{"compound": "In3Ga5As8", "space_group": "Amm2", "system": "neutral In-on-As antisite (site 1 of 5), 32-atom cell, from the pure elements", "method": "LDA", "ΔE_f [eV]": 2.0}
{"compound": "ordered Ga0.8Al0.2As", "space_group": "I-4", "system": "Al_As^0 (next to 1 Al and 3 Ga), 30-atom host supercell", "method": "PBE", "average outward movement of the atoms coordinating the defect site [Å]": 0.034, "largest displacement of a host atom [Å]": 0.104}